Computed values

According to HSE06 ΔSCF on r²SCAN+rVV10 geometries, a C atom (in C3H9Si; bonded to 3 H and Si; one of 3 alike) of reacted SiMe3Cl (split into C3H9Si (on O) and Cl (on In)) on OH-terminated amorphous InGaZnO₄ (6.9 OH nm⁻²) (adsorbate coverage of 0.86 per nm²) (remark: not checked against measurements; one small patch, and a learned potential made the glass; the surface is metastable, as it has a lower form; other products may be lower) has a C 1s BE shift referenced to C attached to 3 H and one Si in chlorotrimethylsilane vapor of -0.70 eV.

According to r²SCAN+rVV10, the reaction [C6H5S]* + MoCl5 → Cl* + [C6H5S]MoCl4 at a full inhibitor layer of benzenethiol (bound by PhSH + NH2* → C6H5S* + NH3; 3.4 per nm²), less one molecule per cell, on amorphous Si₃N₄ with surface densities of 4.3 NH₂ and 4.3 NH per nm² (1.16 nm² surface unit cell) (remark: not checked against measurements; its edge-sharing tetrahedra may be unusually reactive; one patch of a glass that a learned potential made; the slab has a lower form) has an energy of the separated products relative to the separated reactants of -0.12 eV.

According to PBEsol on HSE06 geometries, the carbon-chromium pair (C_Si–Crᵢ) in Si (charge 0, spin 2, about Cs symmetry, nucleus: Si with 4 Si at 2.36 Å, 3.3 Å from the atom with the most spin) (remark: the isotropic part lacks core polarization) has a ²⁹Si isotropic hyperfine coupling constant of -7.64 MHz and an anisotropic ²⁹Si hyperfine constant b (A∥ = a + 2b) of 0.33 MHz.

According to LDA on rescaled PBEsol geometries, the (401) surface of Rh (Fm-3m) (unreconstructed, vicinal to (100)) (remark: not checked against measurements) has a work function φ of 5.19 eV. Experiment gives Rh (Fm-3m) a work function of 4.98 eV (thermionic).

According to HSE06 ΔSCF on r²SCAN geometries, the gallium-hydrogen pair (Ga_Hf–Hᵢ) in monoclinic ordered Hf₀.₅Zr₀.₅O₂ (No. 7) (polar orthorhombic phase, Hf and Zr in alternate (001) planes, charge 0, atom: Ga with 6 O at 1.95 to 2.07 Å, part of the defect) (remark: such values missed their lab check, which had only other elements) has a Ga 2p binding energy minus that of gallium substituting for hafnium in charge state -1 of 0.17 eV.

At the PBEsol ΔSCF on r²SCAN geometries level, Au on Si's site in alpha-quartz SiO2 (P3221) (charge -3, atom: O with 1 Si at 1.54 Å, 2.6 Å from the defect) (remark: such values missed their lab check) shows a ΔBE(O 1s) vs. defect-free bulk of -6.18 eV.

According to PBEsol, t-ZrO₂ (space group P42/nmc) co-doped with 6.25% Y and 3.12% Ge on cation sites plus 1.56% compensating V_O per O site (no applied stress, one SQS realization with cell contents Zr₂₉Y₂GeO₆₃) (remark: not checked against measurements) has a shortest axis of the pseudocubic unit cell of 5.089 Å, a pseudocubic lattice parameter bpc, with apc ≤ bpc ≤ cpc of 5.089 Å and a max(apc, bpc, cpc) of 5.146 Å.

At the r²SCAN+rVV10 level, a rearranged form of fluorinated β-Ga2O3(010), with terminal F and bridging F, after replacing 2.2 O per nm² by 2 F each (surface unit cell of 1.37 nm²) (remark: a rebuilt layer, which a real surface needn't reach) shows a mean net atomic charge (Bader) before modification, surface Ga that gains 1 added F neighbors of 2.05 e, a post-modification mean Bader charge of surface Ga bound to 1 added F of 2.08 e, a bond distance before modification, averaged over the intact back bonds to the F and O neighbors of surface Ga that goes on to bind 1 added F of 1.944 Å and an average bond length d_avg of unbroken back bonds to F and O (modified surface, surface Ga bonded to 1 added F) of 1.941 Å.

At the r²SCAN on r²SCAN+rVV10 geometries level, the adsorbed product of the step aniline → NHPh* + H* (aniline dissociates at a bond to H) on bare Mo(110) (coverage 0.89 per nm²) (remark: the product may have lower forms) shows a work function with the adsorbate present of 3.87 eV.

At the HSE06 (partly with r²SCAN force constants) + T-matrix and Boltzmann transport level, a nitrogen interstitial defect (Nᵢ) in GaAs (q = -1, defect density 1×10²⁰ cm⁻³, without phonon-carrier scattering) (remark: the same calculation in r2SCAN missed its lab check on dopants that give free carriers; the defect's scattering is probably a little low; from a small supercell, whose images affect the defect strongly; rough, as an atom is too loosely held to be harmonic) shows a mean phonon-defect scattering rate at 0.5 THz (force-constant perturbation only) of 0.20 ns⁻¹, a mean phonon-defect scattering rate at 1 THz (force-constant perturbation only) of 7.4 ns⁻¹, a mean phonon-defect scattering rate at 1.5 THz (force-constant perturbation only) of 110 ns⁻¹, a mean phonon-defect scattering rate at 2 THz (force-constant perturbation only) of 70 ns⁻¹, a mean phonon-defect scattering rate at 3 THz (force-constant perturbation only) of 51 ns⁻¹ and a mean phonon-defect scattering rate at 4 THz (force-constant perturbation only) of 9.7 ns⁻¹.

At the PBEsol with spin–orbit coupling + Landauer transport level, the Σ25 (534)[11-2] symmetric tilt grain boundary in bcc Ta (remark: the same calculation in r2SCAN missed its lab check) shows a RA product of 0.575 fΩ m², an average electron reflection coefficient of 50.3 % and a G/A (Landauer) of 0.8741 ×10¹⁵ S/m².

According to B2GP-PLYP-D3(BJ)//ωB97X-D3(BJ), the gas-phase ion-pair formation e⁻ + GaMe(OSiH3) → GaMe⁺ + SiH3O⁻ + e⁻ (remark: not checked against measurements) has a 0 K thermochemical limit for the reaction of 7.83 eV.

According to HSE06 on r²SCAN geometries, an ordered alloy formed by replacing 1 out of every 6 Ga atoms with In in GaN (No. 186) (wurtzite phase, neutral Ga₅InN₆ cell with P31m symmetry, under uniaxial tensile stress in the [0001] direction) (remark: on a coarse k-mesh that may miss the band edges) has a bandgap between the highest occupied and lowest unoccupied states at the maximum of the r2SCAN stress–strain curve (zero if the guest species contributes free carriers) of 1.38 eV.

At the r²SCAN level, a stack of La-doped HfO2/SiO2 on Si(001) (interface 4, the lower (001) face of Si against SiO2) (remark: one small model of the interface; the same calculation in HSE06 missed its lab check) shows a ΔEv (Si VBM − a-SiO₂ VBM) of 3.11 eV and a conduction band offset, EC(a-SiO₂) − EC(Si) of 2.50 eV.

According to optB88-vdW//rev-vdW-DF2, Ru(Me-amd)2(CO)2 adsorbed on Ru(10-11) (Me-amd: N,N'-dimethylacetamidinate) (remark: the same calculation in rev-vdW-DF2 missed its lab check on binding energies; some starts fell apart, so it may be short-lived) has a harmonic Gibbs free energy of adsorption at 10 Pa and 200 °C of -3.22 eV, a harmonic Gibbs free energy of adsorption at 10 Pa and 300 °C of -2.79 eV and a harmonic Gibbs free energy of adsorption at 10 Pa and 400 °C of -2.36 eV.

At the HSE06 on r²SCAN geometries level, a Ga atom (bonded to 4 O; 1.85 Å from the defect) at an O vacancy (charge +2; the missing O was bonded to 1 In and 2 Ga; nearest metals Ga at 1.8 Å, In at 2.3 Å, Ga at 2.7 Å, Ga at 2.8 Å and In at 3.2 Å) in amorphous In-Ga oxide (In:Ga = 1:1) (remark: such values missed their lab check; a learned potential made the glass; includes a lasting rearrangement of the glass) shows a ⁷¹Ga quadrupolar coupling constant C_Q of 33.8 MHz.

According to PBE0-D3(BJ)//ωB97X-D3(BJ), the electron-induced cleavage of a free SiCl(SH) molecule into neutral SiCl, the SH⁺ fragment ion and 2 outgoing electrons (remark: not checked against measurements) has a 0 K thermochemical limit for the reaction of 13.98 eV.

At the LDA level, polar orthorhombic (Pca21) Hf₀.₅Zr₀.₅O₂ with Ca on 3.12% of the cation sites and compensating vacancies on 1.56% of the O sites ((111) film with εxx = εyy = -3% in the film plane, one Zr₁₆Hf₁₅CaO₆₃ SQS supercell, all polar units switched together via the tetragonal phase) (remark: not checked against measurements) shows a switching barrier Eb of 32.0 meV per formula unit, an energy difference between the reversed and initial states at fixed dopant positions of 26.1 meV per formula unit and a spontaneous polarization Ps (half the switched charge along c) of 52.5 μC/cm2.

According to optB88-vdW//rev-vdW-DF2, an adlayer of C₂H₅ on the Al termination of RuAl(100) (1.07 nm² surface supercell) (remark: not checked against measurements) has a mean reaction energy per adsorbate for forming the adlayer from CH₄(g) and H₂(g), at 0.9 nm⁻² of 0.67 eV, a mean reaction energy per adsorbate for forming the adlayer from CH₄(g) and H₂(g), at 2.8 nm⁻² of 0.66 eV, a mean reaction energy per adsorbate for forming the adlayer from CH₄(g) and H₂(g), at 3.7 nm⁻² of 0.65 eV, a mean reaction energy per adsorbate for forming the adlayer from CH₄(g) and H₂(g), at 4.7 nm⁻² of 0.69 eV, a mean reaction energy per adsorbate for forming the adlayer from CH₄(g) and H₂(g), at 5.6 nm⁻² of 0.75 eV and a mean reaction energy per adsorbate for forming the adlayer from CH₄(g) and H₂(g), at 6.5 nm⁻² of 0.91 eV.

At the optB88-vdW//rev-vdW-DF2 level, the reaction Ta(CH3O)3(NH3)* → Ta(CH3O)3(NH2)* + H* on N-terminated ε-TaN(10-11) (remark: the same calculation in rev-vdW-DF2 missed its lab check) shows an ETS − EIS, with the adsorbed reactant as initial state of 0.44 eV.

At the HSE06 ΔSCF on r²SCAN+rVV10 geometries level, a surface Hf atom (bonded to 5 O and N, and to N of the adsorbate; 1.1 Å below the adsorbate-free surface's top heavy atom) beside the adsorbed product of the step N-H* + Hf(NMe2)4 → N-Hf(NMe2)3* + HNMe2 on monoclinic HfO₂(001) after amination, with bridge-bonded NH₂ at 3.8 nm⁻² and bridge-bonded OH at 3.8 nm⁻² (adsorbate coverage of 0.95 per nm²) (remark: its lab check passed, but had no case like this; the surface is metastable, as it has a lower form; the product may have lower forms; less sure for a transition metal in a compound) shows a Hf 4f7/2 relative binding energy (substrate line set to zero) of -0.22 eV.

At the DLPNO-CCSD(T)/CBS//B3LYP-D4 plus ωB97M-V/SMD solvation level, the aqueous cleavage of the Si-O bond of Si(OH)F2-OSiH3 (a cluster model of SiO2) by F⁻ (2 further explicit waters, etchant at 1 mol/L, associative path) (remark: this method missed its lab check) shows a ΔG(separated reactants → reactant complex) at 25 °C of -6.0 kJ/mol, a G_rel of the 1st TS (forming Si–F bond, 25 °C, zero at separated reactants) of 5.0 kJ/mol, a relative free energy ΔG of the adduct IM1 at 25 °C (separated reactants taken as zero) of -28.8 kJ/mol, a relative Gibbs energy of the adduct INT2 (25 °C, separated reactants as zero) of 8.5 kJ/mol, a free energy of TS3 with respect to the isolated reactants at 25 °C for Si–O bond cleavage with 2 hydrogen transfers of 58.1 kJ/mol and a product-complex free energy at 25 °C, referenced to the free reactants of -24.8 kJ/mol.

According to PBEsol on rescaled r²SCAN geometries, a free-standing (110) slab, 1.81 nm thick, of tetragonal MoSi₂ (No. 139) (8 layers of atoms, upper face decorated with ordered hydrogen adatoms (5.6 nm⁻²), J ∥ [11̄1̄], T = 300 K) (remark: not checked against measurements) has a ballistic conductance per unit width of 5.86 G₀/nm, a G_ballistic/A of 0.251 ×10¹⁵ S/m², an area-normalized ballistic conductance relative to bulk of 1.61, a relative conductivity σ/σ_bulk (constant-τ approximation, same τ for both) of 1.17 and a ballistic conductance relative to the clean film along the same crystal direction of 0.802.

According to optB88-vdW//rev-vdW-DF2, the reaction SiHCl3* → SiHCl2* + Cl* on Ru/Si-terminated CsCl-type RuSi(110) (remark: not checked against measurements) has a reaction energy with each species adsorbed separately of -0.92 eV.

According to HSE06 on r²SCAN+rVV10 geometries, charge-compensated Fe-doped tetragonal ZrO₂ (P42/nmc) with Fe on 12.5% of cation sites and vacancies on 3.12% of O sites (no applied stress, one SQS realization with cell contents Zr₂₈Fe₄O₆₂) (remark: not checked against measurements; the tetragonal cell is distorted, and is tetragonal only on average) has a ΔE_HOMO relative to the polar Pca2_1 phase, aligned at the anions of 0.00 eV and a conduction band edge relative to that of the polar Pca21 phase, with levels aligned at the anions of 0.06 eV.

At the PBE0-D3(BJ) on r²SCAN+rVV10 geometries level, the reaction Mg-O + H2O → Mg-OH + H-O of one molecule with one Mg-O bond in amorphous phase of CaMgSi₂O₆ (arithmetic mean across 3 typical bonds) (remark: the same calculation in r2SCAN+rVV10 missed its lab check on reaction energies; a learned potential made the glass; the search is unsure in glasses with a metal; at some sites the attacked bond doesn't fully break) shows a ΔEr with respect to the isolated gas molecule and the empty glass host (exothermic if < 0) of 0.58 eV.

According to HSE06, yttrium replacing scandium (Y_Sc) in monoclinic ordered Sc₀.₁₂₅Al₀.₈₇₅N (No. 8) (atomically ordered alloy) has a ZPL position for electron capture by a center of charge +1 of 4.88 eV, a Franck-Condon shift dFC for capture of an electron by a center of charge +1 of 0.77 eV, a ⟨ħω⟩ (e⁻ capture, initial q = +1) of 71 meV, a lower-bound Huang-Rhys factor for capture of an electron by the defect with charge +1 of 10.8, a classical barrier for nonradiative electron capture in the +1 charge state of 5.49 eV and a luminescence peak if a centre of charge +1 captures an electron radiatively of 4.11 eV.

At the PBEsol ΔSCF on r²SCAN+rVV10 geometries level, a surface Al atom (bonded to 5 O, and to N of the adsorbate; 1.9 Å below the adsorbate-free surface's top heavy atom) beside intact adsorbed 1,2,4-triazole on amorphous Al2O3 with 7.2 OH per nm² (coverage 0.90 per nm²) (remark: one small patch, and a learned potential made the glass; the surface is metastable, as it has a lower form) shows an Al 2p3/2 relative binding energy (substrate line set to zero) of 0.48 eV.

At the LC-ωPBE-D3(BJ)/SMD//B3LYP-D4 with no outer waters level, the aqueous complexation reaction [Cu(H₂O)₆]2+ + C₂H₃N₃ = [Cu(C₂H₃N₃)(H₂O)₅]2+ + H₂O (ligand, in any protonation state: 1,2,3-triazole) (remark: the same calculation in ωB97M-V/SMD missed its lab check; the method's mean absolute error on like measurements is 8.8 log units) shows a decadic logarithm of the complexation constant at 25 °C of 5.0.

At the optB88-vdW//rev-vdW-DF2 level, the reaction Ir(Me-amd)(CO)2* → Ir(CO)2* + Me-amd* on Ir(111) (Me-amd: N,N'-dimethylacetamidinate) (remark: the same calculation in rev-vdW-DF2 missed its lab check; DFT didn't follow the whole path) shows an ETS − EIS, with the adsorbed reactant as initial state of 0.33 eV and an apparent activation energy relative to the gas-phase reactant of -3.03 eV.

According to harmonic transition-state theory on RPBE//rev-vdW-DF2, Rh(PF₃)* → Rh* + PF₃* on the Al/Rh-terminated (110) surface of RhAl has a log10 of the forward rate constant in s⁻¹ at 200 °C of 0.8, a log10 of the forward rate constant in s⁻¹ at 300 °C of 2.9, a log10 of the forward rate constant in s⁻¹ at 400 °C of 4.3 and a log10 kb (s⁻¹ per site, unit coverages) at 300 °C of 3.6.

At the r²SCAN-D4//ωB97X-D3(BJ) level, the gas-phase dissociative electron attachment e⁻ + SbFCl → SbCl⁻ + F (remark: not checked against measurements) shows a 0 K thermochemical limit for the reaction of 2.93 eV.